Computed values

| compound | space group | measured | theory | result |
|---|---|---|---|---|
| Hf₂AlC MAX phase | P6₃/mmc | - | r²SCAN | E_f -0.80 eV atom⁻¹ |
| HfV₂Al₂In₂ | Imm2 | - | r²SCAN | average DOS within approximately ±0.4 eV of the Fermi level 0.543 states/eV per atom; ω_max(Γ) of the simulation cell 363.4 1/cm; HfV₂In₄–HfV₂Al₄ mixing energy (I4/mmm endmembers as reference) 37.34 meV/atom |
| c-trizirconium tetranitride | - | band gap 1.6 eV (cubic Th3P4 type, direct; spectroscopy combined with theory, soft X-ray spectroscopy) | GW (G₀W₀@r2SCAN) | theoretical electronic band gap 1.16 eV |
| BaSnN | P4₂/mmc | - | MACE-MPA-0 (machine-learned potential) | E_f -0.22 eV atom⁻¹ |
| Cu₂In₃ | P3̄m1 | - | HSE06 | V/N 19.7 Å³/atom |
| ordered Mg₀.₂Cd₀.₈S | Imm2 | - | BEEF-vdW | V/N 25.9 Å³/atom |
| InGeS₃ | P3̄1m | - | r2SCAN+D3(BJ) | average electron effective mass 0.20 m_e |
| ZrRhBi | F-43m | - | MACE-MPA-0+D3(BJ) (machine-learned potential) | V/N 21.6 Å³/atom |